With HSE06 on r2SCAN geometries, we obtain for a Ga atom (neighbours O at 1.86, 1.95, 2.00, 2.05, 2.08 and 2.10 Å; nearest metal Zn at 2.82 Å; 4.76 Å from the defect) at an O vacancy (charge +1; the missing O was bonded to 1 In and 2 Ga; nearest metals Ga at 1.8 Å, Ga at 2.0 Å, In at 3.1 Å, Ga at 3.2 Å and Zn at 3.3 Å) in amorphous In-Ga-Zn oxide (In:Ga:Zn = 1:4:1) (remark: a learned potential made the glass; this form is never the stable one in HSE06) a net s spin on the atom (in its PAW sphere) of 0.004 electrons, a net p spin on the atom (in its PAW sphere) of 0.003 electrons and a net d spin on the atom (in its PAW sphere) of 0.001 electrons. Calculations on m-HfO2 (P21/c) (coherent with the (111) plane of the polar phase at +1% biaxial strain, in its own most stable orientation) with LDA (remark: not checked against measurements) yield a shortest edge of the pseudocubic cell of 4.862 Å, a middle edge of the pseudocubic cell of 5.013 Å and a longest edge of the pseudocubic cell of 5.241 Å. With HSE06 on r2SCAN geometries, we obtain for an In atom (bonded to 4 O; to 5 O without the defect; 2.59 Å from the defect) at an O vacancy (charge 0; the missing O was bonded to 2 In and 2 Ga; nearest metals In at 1.6 Å, Ga at 2.0 Å, Ga at 2.4 Å, In at 2.6 Å and Zn at 2.9 Å) in amorphous InGaZnO4 (remark: such values missed their lab check, which had only other elements; a learned potential made the glass) a quadrupole coupling C_Q of ¹¹⁵In of 143 MHz. With TASK on r2SCAN+rVV10 geometries, we obtain for a zero-bias MIM junction of FE HfO2(001) (Pca2_1) with Ir(111) on both sides (8-cation-layer monodomain film, abrupt interfaces, face-centered cubic iridium strained to match, cubic fluorite as the polarization reference) (remark: not checked against measurements; the electrode is strained by up to 6.4%) an out-of-plane electric field in the film (negative if it opposes the polarization) of 0.5 MV/cm. Calculations on MoP [P-6m2] with LAK (remark: not checked against measurements) yield a product ρλ of resistivity and mean free path (constant mean free path, along a) of 13.3 ×10⁻¹⁶ Ω m², a product ρλ of resistivity and mean free path (constant mean free path, along c) of 9.30 ×10⁻¹⁶ Ω m² and a product ρλ of resistivity and mean free path (constant mean free path, averaged over directions) of 11.6 ×10⁻¹⁶ Ω m². Calculations on the 180° DW on (100) in tetragonal PbTi0.667Zr0.333O3 (1 random config., N_sites = 180) with LDA on r2SCAN+rVV10 geometries (remark: not checked against measurements; the walls aren't all flat) yield a wall energy of 142 mJ/m². With r²SCAN, we obtain for interstitial cobalt diffusion in wurtzite GaN [P6_3mc] (path: the lowest for long-range travel within one plane, charge +2) (remark: the supercell may bias an open shell's anisotropy; not checked against measurements) a lowest principal value of the saddle's elastic dipole less the ground state's orientation average (positive if it expands the crystal) of -0.6 eV, a middle principal value of the saddle's elastic dipole less the ground state's orientation average (positive if it expands the crystal) of 3.9 eV and a highest principal value of the saddle's elastic dipole less the ground state's orientation average (positive if it expands the crystal) of 11.0 eV. Calculations on co-substituted Sc_Ga–O_N pair at the 180° (10-10) DW in wurtzite-phase GaN ((10-10) IDB*, defect charge q = +1, sites (0.333, 0.667, 0) and (0.333, 0.667, -0.5) referred to the non-polar parent structure, wall area per defect 99 Å²) with r2SCAN+rVV10 yield a shortest bond of Sc (at its best place at the wall) of 2.03 Å, a Bader charge of Sc (at its best place at the wall) of 1.92 e, a shortest bond of O (at its best place at the wall) of 2.01 Å, a Bader charge of O (at its best place at the wall) of -1.37 e, a shortest bond of Sc (in its preferred domain) of 2.03 Å and a Bader charge of Sc (in its preferred domain) of 1.92 e. Calculations on the 18 non-hydroxyl O atoms (those within 4 Å of the defect) at an O vacancy holding two H (charge +2; as one H on metal and a hydroxyl; the missing O was bonded to 1 Ga and 3 Zn; nearest metals Ga at 1.9 Å, Zn at 1.9 Å, Zn at 2.1 Å, Zn at 2.8 Å and Zn at 3.3 Å) in amorphous Ga-Zn-O with Ga:Zn = 1:2 with r²SCAN (remark: not checked against measurements; a learned potential made the glass; without the cell's charged background, about 0.2 eV higher per unit of positive charge) yield a mean initial-state O 1s binding-energy shift (relative to the same atoms without the defect) of 0.11 eV. Calculations on an O atom (bonded to 3 In; 3.21 Å from the defect) at interstitial H (charge -1; as a hydroxyl; nearest metals In at 2.6 Å, In at 2.7 Å, In at 3.0 Å, In at 3.2 Å and In at 3.2 Å) in amorphous In2O3 with r²SCAN (remark: not checked against measurements; a learned potential made the glass; it may ionize in a larger cell; metals trap two of the electrons, and in HSE06 such forms are almost never as stable as charge +1; includes a lasting rearrangement of the glass; without the cell's charged background, about 0.2 eV higher per unit of positive charge; with the core hole its sign may differ) yield an initial-state O 1s binding-energy shift (relative to its element's mean in the defect-free film) of -0.22 eV and an initial-state O 1s binding-energy shift (relative to the same atom without the defect) of 0.10 eV. With transition-state theory on RPBE with r2SCAN+rVV10's prefactor, we obtain for a single Ir adatom at an A-type step on Ir(111) (remark: the same calculation in r2SCAN+rVV10 missed its lab check on barriers; the prefactor is assumed, and may be tenfold off) a rate per path of descending the step by exchange (25 °C) of 140000 s⁻¹, a rate per path of descending the step by exchange (100 °C) of 3.9e+06 s⁻¹, a rate per path of descending the step by exchange (250 °C) of 1.8e+08 s⁻¹ and a rate per path of descending the step by exchange (400 °C) of 1.5e+09 s⁻¹. With HSE06, we obtain for Ba-substituted polar orthorhombic ZrO2 with Ba on 3.12% of cation sites and 1.56% of the O sites vacant to compensate it (σ = 0, single SQS configuration, Zr31BaO63) (remark: not checked against measurements) a calculated band gap (counting any defect levels) of 5.3 eV. With PBE0-D3(BJ)//ωB97X-D3(BJ), we obtain for gaseous SH(OEt) (name: ethoxohydridosulfur) (remark: not checked against measurements) a vertical ionization energy of 9.30 eV, an adiabatic ionization energy of 8.54 eV, an adiabatic electron affinity of 0.38 eV and an anion vertical detachment energy of 2.35 eV. Calculations on the reaction O-H* + Ir(acac)3 → O-Ir(acac)2* + Hacac (Ir(acac)3 = tris(acetylacetonato)iridium) at a full inhibitor layer of (dimethylamino)trimethylsilane (bound by SiMe3(NMe2) + H* → SiC3H9* + C2H7N; 0.7 per nm²) on amorphous SiO2 with a methylated surface, used as a model of SiOCH, having 2.8 Si-CH3 and 1.4 OH per square nanometer (in-plane cell area 1.45 nm², pressure of the gas 10 Pa) with transition-state theory on rev-vdW-DF2//r2SCAN+rVV10 (remark: not checked against measurements; one patch of a glass that a learned potential made; the slab may have a lower form; with estimated vibrations) yield a log10 of the reverse rate constant in s⁻¹ (250 °C) of 5.1, a Arrhenius activation energy of desorption of the gaseous product (250 °C) of 1.46 eV and a log10 of the rate constant of desorption of the gaseous product in s⁻¹ (250 °C) of 3.8. Calculations on polar orthorhombic ZrO2 (No. 29) with 3.12% of the anions replaced by N and 1.56% of the O sites vacant to balance charge (tetragonal-phase-mediated homogeneous ferroelectric switching, Zr32O61N2 supercell, zero external stress) with r2SCAN+rVV10 yield a volume per cation site (at the transition state) of 33.99 Å³ and a calculated band gap (at the transition state) of 3.8 eV. With rev-vdW-DF2, we obtain for Al(CH3CH(CH2)CH3)2(CH3CH(CH3)O) adsorbed on Al-terminated Al3Ti(110) (remark: some starts fell apart, so it may be short-lived) a C-O bond length within the adsorbate of 1.46 Å. With RPBE + harmonic transition-state theory on rescaled r2SCAN geometries and vibrations, we obtain for P migration by the interstitial mechanism in Rh [Fm-3m] (under 1 bar of P2, as if the solution stayed dilute and no compound formed) (remark: not checked against measurements; the small cell strains the saddle, raising its energy) a log10 of the permeability in atoms/(m s) (100 °C) of -8.0, a log10 of the permeability in atoms/(m s) (400 °C) of 3.4 and a log10 of the permeability in atoms/(m s) (800 °C) of 8.7. Calculations on the Si–O bond-breaking reaction of the SiO2 model cluster Si(OH)F2-OSiH3 with AcOH in water (microsolvated by 3 extra waters, 1 mol/L etchant, associative route) with ωB97M-V/SMD//B3LYP-D4 (remark: this method missed its lab check; the change with temperature is unreliable) yield a Gibbs energy barrier at 80 °C (largest rise from the reactants or any minimum reached first) of 82.6 kJ/mol and a log10 of the Eyring rate per bond in s⁻¹ (80 °C, 1 mol/L of etchant) of 0.6. With scalar-relativistic PBE0, we obtain for an isolated K⁰–Pt⁰ atom pair (lowest-energy state found, zero impact parameter, as a function of c.m. collision energy) (remark: not checked against measurements; lacks spin-orbit coupling, which matters here) a distance of closest approach (at 1 eV) of 1.846 Å, a distance of closest approach (at 3 eV) of 1.735 Å, a distance of closest approach (at 10 eV) of 1.551 Å, a distance of closest approach (at 30 eV) of 1.339 Å and a distance of closest approach (at 100 eV) of 1.080 Å. Calculations on the Al_Cu–Ti_Cu defect pair in Cu [Fm-3m] (supercell of 108 sites, pair distance 4.41 Å, ideal sites 4.37 Å apart, 2 shared host neighbours) with RPBE on rescaled r2SCAN geometries (remark: the same calculation in r2SCAN missed its lab check on indium's pairs in Cu and Ag) yield a binding energy (positive if they attract) of 0.018 eV. Calculations on a Zn atom (bonded to 5 O; to 6 O without the defect; 3.47 Å from the defect) at an O vacancy holding one H (charge +1; as H on metal; the missing O was bonded to 2 In, 1 Ga and 1 Zn; nearest metals In at 1.8 Å, Zn at 2.2 Å, Ga at 2.2 Å, In at 2.5 Å and Zn at 3.4 Å) in In-Ga-Zn oxide (amorphous, 1:3:6 metal atomic ratio) with r²SCAN (remark: not checked against measurements; a learned potential made the glass; includes a lasting rearrangement of the glass; without the cell's charged background, about 0.2 eV higher per unit of positive charge; with the core hole its sign may differ) yield an initial-state Zn 1s binding-energy shift (relative to its element's mean in the defect-free film) of 0.05 eV and an initial-state Zn 1s binding-energy shift (relative to the same atom without the defect) of 0.27 eV. With RPBE on rev-vdW-DF2 geometries, we obtain for Ir adatom on a free-standing 1H-TaS2 monolayer containing a single top-layer S vacancy (remark: not checked against measurements; from below, a trap on the path costs more to leave) a barrier to pass through the sheet from where it lands (from above) of 2.42 eV and a barrier to pass through the sheet from where it lands (from below) of 1.00 eV. With rev-vdW-DF2 with HSE06 band edges, we obtain for Ge on Cd's site in wurtzite CdS [P63mc] (with the pure elements as reservoirs) (remark: not checked against measurements) a formation energy with Fermi level in mid gap of 1.17 eV and a most stable charge with Fermi level in mid gap of 2 e. With PBEsol, we obtain for O on N's site in a stack of monoclinic ZrO2(010) between TiN(001) electrodes with 5.5 more O per nm² (in the interfacial atomic layer of the electrode at interface 1, 5 Ti nearest neighbours, areal density 9.2×10¹³ cm⁻²) (remark: one site in one model; not checked against measurements) a formation energy at the electrode's Fermi level (against O2 molecules and N2 molecules) of -2.49 eV. Calculations on the electron-attachment-induced cleavage of vapor-phase CHBrI2 into neutral CHI2 and the atomic bromine anion with CCSD(T)//ωB97X-D3(BJ) (remark: not checked against measurements) yield a thermochemical threshold energy at 0 K of -0.81 eV. With RPBE//rev-vdW-DF2, we obtain for the reaction Ni(CH2CHCH2)Cp(g) + 15/4 Al(CH3)3(g) → NiAl(s) + 11/4 Al(CH3)2Cp(g) + 27/4 H2(g) (remark: this method missed its lab check, putting depositions too far uphill) an electronic reaction energy of 1.68 eV, a reaction free energy with each gas at 1 bar (200 °C) of -1.17 eV, a reaction free energy with each gas at 1 bar (300 °C) of -1.56 eV and a reaction free energy with each gas at 1 bar (400 °C) of -1.97 eV. With PBEsol ΔSCF on r2SCAN+rVV10 geometries, we obtain for an O atom (bonded to H and C) of intact adsorbed HCOOH on clean (0001) face of Al2O3 in the alpha phase (surface coverage 0.73 nm⁻²) (remark: not checked against measurements; at best metastable, as a reacted form is lower; less sure, as electrons probably drifted into a level that the hole pulls down) a core-level O 1s binding-energy shift (relative to O bonded to H and C in gaseous HCOOH) of 0.46 eV. With BEEF-vdW on rescaled rev-vdW-DF2 geometries, we obtain for a single Al-for-Ni substitution (site depth 3.8 Å) in Ni-terminated δ-Ni2Si(100) (Al relaxes to an off-site position, axes chosen so that b < a < c) (remark: the same calculation in rev-vdW-DF2 missed its lab check on pure metals; the clean slab may be magnetic; a host atom moved far off its site) a substitution energy (Al taken from solid Al, Ni returned to ferromagnetic solid Ni) of 0.79 eV. With ωB97M(2)//PBE0-D3(BJ), we obtain for the gas-phase reaction ZrCl3(NEtMe) → ZrCl2(NEtMe) + Cl (remark: not checked against measurements) a bond dissociation enthalpy at 298 K of 488.1 kJ/mol. Calculations on the gas-phase dissociative electron attachment e⁻ + AcOtBu → (CH3)3COC(O)CH2⁻ + H (parent molecule: tert-butyl acetate) with B2GP-PLYP-D3(BJ)//ωB97X-D3(BJ) (remark: not checked against measurements) yield a thermochemical threshold energy at 0 K of 2.49 eV. Calculations on F on O's site in alpha-Ga2O3 [R-3c] with r²SCAN yield a distance from the F atom to its nearest neighbour, Ga (charge +1) of 2.03 Å and a displacement of the F atom from the lattice site (charge +1) of 0.12 Å. Calculations on the reaction Ni(dmap)2* → Ni(CH3N(CH3)CH2C(CH3)O)(dmap)* + H* on Ni/Si-terminated NiSi(111) (dmap: 1-dimethylamino-2-propoxide) with optB88-vdW//rev-vdW-DF2 (remark: this method puts whole depositions too far uphill) yield a reaction energy (each species adsorbed separately) of -1.70 eV.